First-principles data

corundum-type In2O3 (space group R-3c), (0001) surface, 7.4 Å film by PBE0@PBE -> calculated min. direct gap 3.557 eV; vs expt.: bulk In2O3 (cubic, Ia-3): band gap = 2.8 eV (direct)
HfTi3N4 (space group P4/mmm), C substituting for N (next to 6 Ti), 25% C by r2SCAN -> density of states within about 0.4 eV of the Fermi energy 0.332 states/eV per atom
PZT 50/50 (space group P4/mmm, no. 123) by SevenNet-l3i5 (machine-learned potential) -> formation energy -2.3 eV/atom
ordered Ge₀.₅Si₀.₅O₂ (space group C2, no. 5), F substituting for O (site 5 of 5), 1 in 24 by PBE (remark: doubtful) -> substitution energy 2.5 eV